We ran r2SCAN meta-GGA on interstitial H in non-crystalline In-Ge oxide of metal ratio In:Ge = 5:1 (charge -1, H coordinated by 2 In (1.85 Å, 1.98 Å), nearest-neighbour O of H at 2.56 Å) (remark: a learned potential made the glass; this method's wavenumbers just missed their lab check) and found that its frequency of the highest harmonic H mode is 1517 1/cm and its QTAIM charge of H is -0.44 e.